HSEsol gives PbHfS3 (Pnma) a calculated band gap Eg of 1.56 eV.
r2SCANh predicts that CsRb11(OCN)12 (C2) has a calculated band gap Eg of 5.99 eV.